[ωB97M-V//r²SCAN+rVV10] hydroxylated m-ZrO2(001) with 7.5 bridging OH groups per nm², reaction O-H* + AlMe2(OiPr) → O-AlMe(OiPr)* + CH4 (first ligand exchange), 1.07 nm² simulation cell (remark: r2SCAN+rVV10 missed its lab check on barriers): barrier height referenced to the adsorbed state = 0.91 eV, TS energy vs. separated reactants = -1.89 eV, reverse barrier from the adsorbed products = 1.00 eV
[DFT (r2SCAN)] amorphous In-Ga-Zn oxide (In:Ga:Zn = 1:4:1), O atom (bonded to 3 Ga; to 3 Ga and 1 Zn without the defect; 2.71 Å from the defect) at an O vacancy (charge +2; the missing O was bonded to 1 In and 2 Ga; nearest metals Ga at 2.6 Å, In at 2.7 Å, Ga at 3.1 Å, Ga at 3.3 Å and Zn at 3.4 Å) (remark: not checked against measurements; a learned potential made the glass; includes a lasting rearrangement of the glass; without the cell's charged background, about 0.2 eV higher per unit of positive charge; with the core hole its sign may differ): O 1s XPS binding energy shift (initial-state approximation) referenced to the mean of all O sites in the defect-free film = 0.60 eV, initial-state ΔBE(O 1s) vs. the same atom without the defect = 0.03 eV
[r²SCAN+rVV10] one Hf atom on a suspended graphene membrane with a four-atom pore made by removing one C and the three atoms bonded to it, as adsorbed: Bader charge of Hf = 2.18 e, Hirshfeld spin population of Hf, N↑ − N↓ = 0.00 μ_B, N↑ − N↓ = 0 μ_B, shortest Hf-C distance = 2.26 Å
[ωB97M-V//ωB97X-D3(BJ)] the reactant complex of the gas-phase ligand exchange RhCl(PF3)2 + Zn(C2H5)2 → Rh(C2H5)(PF3)2 + Zn(C2H5)Cl, singlet (remark: not checked against measurements): ΔH_298 with respect to the isolated reactants = -88.2 kJ/mol
[PBE0-D3(BJ)] the gas-phase reaction SnH3I → SnH2I + H: bond-breaking enthalpy at 298 K = 292.4 kJ/mol, reaction entropy ΔS_r (298 K, 1 bar) = 125 J/(mol K)
[optB88-vdW//rev-vdW-DF2] reaction Ta((CH3)3CN)(N(CH3)2)3(NH2)* → Ta((CH3)3CN)(N(CH3)2)3(NH)* + H* on N-terminated ε-TaN(10-11) (remark: the same calculation in rev-vdW-DF2 missed its lab check): forward barrier E_a,fwd, referenced to the adsorbed reactant = 0.79 eV
[RPBE//rev-vdW-DF2] elementary step CHNH* + * → CNH* + H* on Ru(0001): forward barrier E_a,fwd, referenced to the adsorbed reactant = 0.71 eV
[rev-vdW-DF2 with HSE06 band edges] diamond cubic Si in Fd-3m, #227, Ti at a substitutional site (TiSi), using elemental reference phases for the atomic chemical potentials (remark: not checked against measurements): E_form (E_F at midgap) = 2.23 eV, most stable charge state with the Fermi level at midgap = 0.00 e
[transition-state theory on r²SCAN+rVV10] clean Mo(110) surface, reaction AlEt3 → C6H14Al* + H* (by C-H scission; AlEt3 = triethylaluminium) at a full inhibitor layer of butanethiol (bound by BuSH → C4H9S* + ½ H2; 5.9 per nm²), less one molecule per cell,, surface cell area 1.54 nm², p = 10 Pa (remark: not checked against measurements; an unconfirmed saddle; the inhibitors move aside, over an unknown barrier; the top may be a constrained point on the way into the layer; with estimated vibrations): Arrhenius activation energy for reaction from the adsorbed state (250 °C) = 1.46 eV, log₁₀ of the Arrhenius prefactor for the surface reaction starting from the adsorbed state, in s⁻¹, at 250 °C = 10.7, common logarithm of the forward reaction rate coefficient (per second, from the adsorbed state) at 250 °C = -3.4, decadic logarithm of the reverse reaction rate constant, k in s⁻¹, at 250 °C = 7.8, log10 of the reactive sticking coefficient at 250 °C = -16.9
[transition-state theory on rev-vdW-DF2//r²SCAN+rVV10] amorphous HfO2 with 6.7 OH/nm², reaction Hf(NMe2)4 → HfC8H24N4(H)* (in which the surface's O-H bond parts, with what it took from the surface in brackets; Hf(NMe2)4 = tetrakis(dimethylamido)hafnium) at a full inhibitor layer of aniline (bound by aniline + OH* → C6H6N* + H2O; 4.2 per nm²), surface cell area 1.19 nm², p = 10 Pa (remark: not checked against measurements; a product has no bond to the surface, and might desorb; one patch of a glass that a learned potential made; the product can fall back, so it assumes a further step that takes 1 s; with estimated vibrations): log10 of the net rate per site in s⁻¹ at 150 °C, ignoring competing reactions = -18.4, log10 of the net rate per site in s⁻¹ at 250 °C, ignoring competing reactions = -18.8, log10 of the net rate per site in s⁻¹ at 350 °C, ignoring competing reactions = -19.1
[r²SCAN+rVV10] Zr-doped monoclinic HfO2 (P21/c) with 75% of cation sites substituted, fully relaxed Zr24Hf8O64 supercell, one special quasi-random structure: average clamped static dielectric constant = 19.1, ε_min^S (static, smallest principal value) = 15.6, median principal value of the static relative permittivity tensor, constant strain = 20.0, largest principal static dielectric constant at fixed strain = 21.8
[rev-vdW-DF2] O_ad on the (110) face of Rh, 1.6 O/nm², most stable site: Δr_max (host atoms) = 0.08 Å, deformation energy E_def of the host lattice = 0.10 eV
[RPBE ΔSCF on r²SCAN+rVV10 geometries] clean (110) surface of NiAl, F atom (bonded to Al of the surface) of reacted SF4 (split into S (on Al and Ni), 2 × F (on Al and Ni) and 2 × F (on Al)), θ = 1.08 nm⁻² (remark: its lab check passed, but had no case like this; other products may be lower): F 1s binding energy (referenced to the Fermi level, calibrated to one measured line) = 684.04 eV
[r²SCAN on r²SCAN+rVV10 geometries] (101) face of alpha-cristobalite SiO2 carrying 4.9 hydroxyls per square nanometre as single silanols, O atom (in Cl3H2HfO3Zr; bonded to H and Hf; accepting an H bond from O) of the adsorbed product of the step Hf-O-H* + ZrCl4 → Hf-O-ZrCl3* + HCl (earlier: HfCl4 binds at O-H and loses Cl as HCl, then H2O replaces the grafted group's Cl with OH, releasing HCl (three times)), θ = 0.61 nm⁻² (remark: the product may have lower forms): ground-state Bader charge of O = -1.31 e, Bader charge of O with the core hole (hole charge included) = -0.77 e, Bader electrons gained by the adsorbate upon core-hole creation (overestimates the charge transfer) = 0.15
[LAK on r²SCAN geometries] a-InGaZnO4 (cooling rate 3 K/ps), O atom (bonded to 3 In and 1 Ga; 3.26 Å from the defect) at interstitial H (charge +1; as a hydroxyl; nearest metals Zn at 2.3 Å, In at 2.7 Å, In at 2.7 Å, In at 2.8 Å and Zn at 3.0 Å) (remark: such values missed their lab check; a learned potential made the glass): nuclear quadrupole coupling constant C_Q of ¹⁷O = -2.88 MHz
[DD-r²SCAN] Si2N2O in Cmc21, #36, Si vacancy (VSi), net spin moment: 0 μB for charge -2, 1 μB for charge -3, metastable defect configuration for charge -2 (remark: a lower electronic state was found; one vibration describes it poorly; such values missed their lab check): dimensionless Huang–Rhys coupling constant S for the defect relaxing in charge state -2 from its charge -3 geometry = 36, ħω_eff, charge state q = -2, along the -2/-3 configuration coordinate = 57 meV, dimensionless Huang–Rhys coupling constant S for the defect relaxing in charge state -3 from its charge -2 geometry = 170, ħω_eff, charge state q = -3, along the -2/-3 configuration coordinate = 24 meV